Calculated properties

- TiNbMoRu (F$\bar{4}$3m): HSE06 elastic constant C44 78.16 GPa, Poisson's ratio (Hill average) 0.308, longitudinal speed of sound in a polycrystal 6.374 km/s, transverse speed of sound in a polycrystal 3.355 km/s, elastic Debye temperature 449.4 K
- CoCu (P6$_{3}$/mmc): HSE12 magnetic moment 0.97 μB per atom
- Ga$_{4}$Al$_{2}$NSb$_{5}$ (P3m1): HSE06 calculated band gap 0.00 eV
- Cd$_{4}$Se$_{3}$O (P$\bar{4}$3m): PBEsol volume 24.7 Å³ per atom
- MoSiB$_{4}$ (P6/mmm), at the lattice parameters of MoAlB$_{4}$: PBEsol calculated band gap 0.00 eV
- Mn$_{5}$Pt (Cmmm): PBEsol (remark: doubtful) formation energy -0.12 eV per atom
- Mg3ZnO4 (P4/nmm), -1.5% biaxial strain in the (001) plane: r2SCAN strain normal to the (001) plane 1.165 %
- CdPbSeTe (P3m1), under an applied pressure of 1.5 GPa: r2SCAN+rVV10 (remark: doubtful: the gap is so narrow that the bands may be crossed or inverted) calculated band gap 0.10 eV